When an In atom (bonded to 5 O at 2.08 to 2.26 Å) in a-InGaZnO<sub>4</sub> (cooling rate 270 K/ps) (pristine, quenched model 4) is calculated with LAK on r2SCAN geometries (remark: such values missed their lab check, which had only other elements; a learned potential made the glass), the ¹¹⁵In quadrupole coupling C_Q (eQV_zz/h) is -182 MHz.